HNEtMe adsorbed on hydroxylated monoclinic HfO2(-111), with 2.3 terminal OH and 2.3 bridging OH per nm², intact molecule, surface coverage 0.76 nm^-2 by r²SCAN+rVV10 (remark: not checked against measurements) → adsorption energy, negative when adsorption is favourable -1.54 eV
amorphous InGaZnO4 of low density (5.24 g/cm³), Zn atom (bonded to 4 O at 1.93 to 2.00 Å), defect-free, quenched sample 2 by r²SCAN (remark: such values missed their lab check; a learned potential made the glass) → ⁶⁷Zn NMR quadrupolar coupling parameter C_Q 25.6 MHz, electric-field-gradient (EFG) asymmetry η 0.23
a-SiO₂ surface, OH coverage 4.1 nm⁻², etch step (*O)SiF3 + HF(g) → *OH + SiF4(g) (HF breaking the last Si-O back bond; once the site has reacted with 1 HF), 1.45 nm² cell, Si site starting with 1.56, 1.57 and 1.57 Å bonds to F and one 1.59 Å bond to O by r²SCAN+rVV10 (remark: one patch of a glass that a learned potential made; one site of one small amorphous model; the saddle covers only part of the step; the surface is metastable, as it has a lower form) → Si-F separation at the saddle point (bond formed in the reaction) 1.90 angstrom, O-H separation at the saddle point (bond formed in the reaction) 1.18 angstrom, r(F-H) at the TS, bond broken 1.19 angstrom, r(Si-O) at the TS, bond broken 1.74 angstrom, lower bound on the barrier's imaginary frequency along the reaction coordinate at the transition state 747 1/cm
surface reaction C5H5* + O* → cyclo[CCHCHCHCH]* + OH* over Ru(101̄1) by rev-vdW-DF2 → C–H distance in the transition state, breaking bond 1.45 angstrom, H–O distance in the transition state, forming bond 1.19 angstrom, abs(ν_imag) at the TS, rigid slab 1297 1/cm, Bader charge on the adsorbate in the transition state (net) -1.14 e, ZPE difference between transition state and initial state -0.10 eV
clean molybdenum (110) surface, ordered monolayer of the carboxylic acid C11H5F17O2 (R-COOH → RCOO* + ½ H2, R = 1H,1H,2H,2H-perfluorodecyl), molecules packed at 2.86 per nm², 1 to a cell by r²SCAN+rVV10 on rev-vdW-DF2 geometries (remark: not checked against measurements) → φ (uncoated substrate) 4.76 eV
Si(111), with one Cl on each top Si atom, after replacing 7.8 Cl per nm² by F, removal of one surface atom as SiF2(g), 1.15 nm² cell by RPBE//r²SCAN+rVV10 (remark: not checked against measurements; an upper bound; its electronic state is in doubt) → lowest-energy removal cost among the sites examined, any ligands taken off the surface 3.93 eV